DFT results

DFT (r2SCAN) run on Cs₂TcF₆ in P3̄m1, trigonal finished: density = 4.68 g/cc, atomization energy per atom = 4.32 eV/atom
DFT (r2SCAN) run on LuZrOsCu in P4/nmm finished: density = 11.89 g/cc, energy relative to competing phases = 100 meV per atom, atomization energy per atom = 5.86 eV/atom, density of states at the Fermi level = 0.67 per eV per atom
DFT (r2SCAN) run on CeGdAs in I4/mmm, tetragonal finished: density = 8.39 g/cc, energy relative to competing phases = -4 meV per atom, atomization energy per atom = 4.79 eV/atom, density of states at the Fermi level = 1.25 per eV per atom
r2SCAN+U run on PbMnF₆ in R3̄, rhombohedral finished: density = 5.36 g/cc
r2SCAN+U run on chromium niobate in Cmmm, orthorhombic finished: density = 5.33 g/cc, energy relative to competing phases = 29 meV per atom
DFT (r2SCAN) run on manganese orthosilicate in I4̄, tetragonal finished: density = 3.65 g/cc, atomization energy per atom = 5.57 eV/atom [expt.: Mn2SiO4 (tephroite, Pnma): density = 4.043 g/cm³]
DFT (r2SCAN) run on Cr₂NbWO₈ in Cm, monoclinic finished: density = 5.70 g/cc, atomization energy per atom = 6.14 eV/atom
r2SCAN+D4 run on Hg₃MoO₄ in C2/m, monoclinic finished: density = 8.37 g/cc, energy relative to competing phases = 43 meV per atom
DFT (r2SCAN) run on Y₂ScGe₂ in P4/mbm, tetragonal finished: density = 5.33 g/cc, energy relative to competing phases = 36 meV per atom, atomization energy per atom = 4.93 eV/atom, density of states at the Fermi level = 0.61 per eV per atom
r2SCAN+rVV10 run on NaBeP in P6̄m2, hexagonal finished: density = 2.03 g/cc, energy relative to competing phases = 24 meV per atom, atomization energy per atom = 3.41 eV/atom
r2SCAN+rVV10 run on NiAs-type MgPo in P63/mmc finished: density = 6.80 g/cc, atomization energy per atom = 2.85 eV/atom [expt.: density = 6.7 g/cm³ (NiAs type, calculated from lattice parameters)]
DFT (r2SCAN) run on LuAsSe in P4/nmm, tetragonal finished: density = 8.63 g/cc, energy relative to competing phases = 25 meV per atom, atomization energy per atom = 4.76 eV/atom, density of states at the Fermi level = 0.13 per eV per atom
DFT (r2SCAN) run on Cs₅CoCl₅F₃ in P4mm, tetragonal finished: density = 4.08 g/cc, energy relative to competing phases = 43 meV per atom, atomization energy per atom = 3.45 eV/atom
r2SCAN+U run on Cs₃Co₃FeO₈ in P4̄, tetragonal finished: density = 4.42 g/cc
DFT (r2SCAN) run on ScHfFe₃Ga in P3̄m1, trigonal finished: density = 8.55 g/cc, energy relative to competing phases = 31 meV per atom, atomization energy per atom = 4.86 eV/atom, density of states at the Fermi level = 0.39 per eV per atom
DFT (PBE) run on SrCd2Sb2 in P-3m1 finished: density = 5.89 g/cc, energy relative to competing phases = -50 meV per atom, atomization energy per atom = 2.22 eV/atom, density of states at the Fermi level = 0.02 per eV per atom
r2SCAN+U run on KNiPdF₅ in Amm2, orthorhombic finished: density = 4.51 g/cc, energy relative to competing phases = 67 meV per atom
DFT (r2SCAN) run on Na2Pb2Si2O9 in Cmcm finished: density = 5.31 g/cc, atomization energy per atom = 4.78 eV/atom
r2SCAN+rVV10 run on Cr₃VCl₂F₆ in C2/m, monoclinic finished: density = 3.43 g/cc, energy relative to competing phases = 185 meV per atom, atomization energy per atom = 4.36 eV/atom
DFT (PBE) run on MgIrGa₂ in P4₂/mnm, tetragonal finished: density = 7.94 g/cc, energy relative to competing phases = -47 meV per atom, atomization energy per atom = 3.96 eV/atom, density of states at the Fermi level = 0.27 per eV per atom
DFT (r2SCAN) run on Co₃NiB₄ in Pm, monoclinic finished: density = 7.56 g/cc, energy relative to competing phases = 1 meV per atom, atomization energy per atom = 5.73 eV/atom, density of states at the Fermi level = 0.37 per eV per atom
DFT (r2SCAN) run on NiOsCu₂Al₆ in P3m1, trigonal finished: density = 6.07 g/cc, energy relative to competing phases = 50 meV per atom, atomization energy per atom = 4.63 eV/atom, density of states at the Fermi level = 0.26 per eV per atom
DFT (r2SCAN) run on Cs₂Tc₃FeAs₄ in P4/nmm, tetragonal finished: density = 6.34 g/cc, energy relative to competing phases = 82 meV per atom, atomization energy per atom = 3.99 eV/atom, density of states at the Fermi level = 0.82 per eV per atom
hybrid DFT (HSE06) run on NaW₂O₆ in P4/mmm, tetragonal finished: density = 7.24 g/cc